First-principles data

According to PBEsol, Au1 Zn2 (I4/mmm) (under uniaxial strain of +1.5% in the [110] direction) (remark: doubtful) has an energy relative to the unstrained cell of 1.182 meV/atom.
At the PBE+D3(BJ) level, S4 Ta1 W1 (P-3m1) shows a lowest optical phonon at the zone centre (negative if imaginary) of 16.20 cm⁻¹.
At the PBE level, Br1 Cl1 Co1 H4 O2 (Cm) (AFM, alternating (110) planes) shows a net moment of 0.00 μB per atom.
At the vdW-DF level, As2 Ge2 O5 (P-3m1) shows a volume of 14.3 Å³ per atom.
According to GFN1-xTB (tight binding), TiNbS4 (Cmmm) has a lowest optical phonon at the zone centre (negative if imaginary) of -27.24 cm⁻¹.
At the rigid-ion Morse (force field) level, MgSiO3 (magnesium metasilicate) (C2/m) (biaxially strained by +3% in the (100) plane) shows a lowest optical phonon at the zone centre (negative if imaginary) of 162.9 cm⁻¹.
At the SevenNet-0 (machine-learned potential) level, ordered Hg0.5Zn0.5S (P3m1) (+6.75% [1-100]/[11-20] shear strain) shows an energy relative to the unstrained cell of 5.611 meV/atom and a shear stress of 1.131 GPa.
According to r²SCAN, alpha-quartz silicon dioxide (P3221) (under 1.5 GPa pressure) has a mean electron mass of 0.49 electron masses. When SiO2 (amorphous) is measured, the electron mass is 0.5 m_e (film, tunnelling effective mass, thermally grown thin oxide, Fowler-Nordheim tunnelling).
According to r²SCAN+rVV10, Co1 Fe2 Ni1 (Pmmm) has a net moment of 1.95 μB per atom.
According to r²SCAN, Hf3ZrO8 (Pmmm) has a calculated smallest direct gap of 4.027 eV.
At the rVV10 level, ordered W0.25Mo0.75Te2 (Pmm2) (biaxially strained by -2% in the (010) plane) shows an energy relative to the unstrained cell of 9.469 meV/atom and a mean in-plane stress, positive in tension of -2.937 GPa.
According to LDA, PbSnF2Cl2 (P4mm) has a mean electron mass of 0.40 electron masses.